Formula & Symmetry & Case & Theory & Remark & Result \\
\hline
CrO$_2$F$_2$ (chromyl fluoride) & P2$_1$/c & (10-1) face, O termination above F, from the bulk band edges & r2SCAN+rVV10 & - & IP 9.19 eV \\
alpha-quartz silica & - & H–H defect pair (H$_{i}$–H$_{i}$) & HSE06 & the host may rearrange around H_i–H_i(-2) & E$_{bind}$ (E$_F$ at the CBM, positive means attraction) -0.63 eV \\
Rh$_2$BaGe$_4$S$_6$ & Pbca & Ge vacancy (V$_{Ge}$), 8c (0.08, 0.62, 0.92) & r2SCAN with HSE06 band edges & further charges may be stable & zero-phonon line for hole capture in charge state -2 1.08 eV; lattice relaxation energy for hole capture by the -2 charge state 0.19 eV; mean phonon energy ħω for hole capture at q = -2 23 meV; lower bound on the HR factor for hole capture at charge -2 8.5; classical hole capture barrier (q = -2) 1.02 eV; peak emission energy E$_{em}$ for hole capture at charge -2 (if radiative) 0.89 eV \\
AlCoY$_3$S$_7$ & P6$_3$ & - & r2SCAN & - & heat of formation -1.83 eV per atom \\
CsSb$_2$F$_7$ & C2/c & (010) face, 2 F termination above F, from the bulk band edges & r2SCAN & - & IP 7.36 eV \\
ThSrBr$_6$ & Pmma & Li substituting for Sr (Li$_{Sr}$) & r2SCAN+rVV10 with HSE06 band edges & further charges may be stable & no-phonon line energy for electron trapping by the defect in charge state 0 2.62 eV; lattice reorganization energy λ (e⁻ capture, initial q = 0) 1.31 eV; average vibrational quantum for electron capture by a centre of charge 0 17 meV; Huang–Rhys factor (lower bound) for electron capture in the 0 charge state 79.2; classical electron capture barrier ΔE$_b$ (initial charge 0) 0.33 eV; emission peak energy for radiative electron capture in charge state 0 1.31 eV \\
CuTeBr & P2$_1$/c & - & r2SCAN+rVV10 & - & calculated 1L band gap 0.93 eV; calculated monolayer direct band gap 0.98 eV; calculated SOC-included band gap E$_g$ of the monolayer 0.90 eV \\
BaTe$_2$O$_6$ & Cmcm & S substituting for O (S$_{O}$), 4c (0, 0.73, 0.25) & r2SCAN with HSE06 band edges & further charges may be stable & no-phonon line energy for electron trapping by the defect in charge state +1 2.31 eV; lattice reorganization energy λ (e⁻ capture, initial q = +1) 0.73 eV; average vibrational quantum for electron capture by a centre of charge +1 47 meV; Huang–Rhys factor (lower bound) for electron capture in the +1 charge state 15.5; classical electron capture barrier ΔE$_b$ (initial charge +1) 0.84 eV; emission peak energy for radiative electron capture in charge state +1 1.57 eV \\
orthorhombic yttrium orthoferrite & Pnma & (001) face, O termination above 2 O and Y & r2SCAN+U & - & empty surface state depth below E$_C$ 0.14 eV; average surface stress (f$_{xx}$ + f$_{yy}$)/2 (positive in tension) 4.4 N/m \\
Nb$_2$PS$_{10}$ & P2$_1$2$_1$2 & P vacancy (V$_{P}$) & r2SCAN+rVV10 with HSE06 band edges & further charges may be stable & number of unpaired spins in charge state 0 1; number of unpaired spins in charge state -1 0.00 \\
ZnMg$_2$Se$_2$S & Cmc2$_1$ & H interstitial defect (H$_{i}$) & r2SCAN with HSE06 band edges & - & ε(1+/1-) − E$_v$ 2.07 eV; E$_c$ − ε(1+/1-) 1.47 eV \\
Ag$_2$P$_3$ & C2/m & S substituting for P (S$_{P}$), Wyckoff 8j, (x, y, z) = (0.17, 0.38, 0.68), defect E$_f$ minimized over growth conditions & r2SCAN with HSE06 band edges & - & E$_{form}$ (E$_F$ at midgap) 0.93 eV \\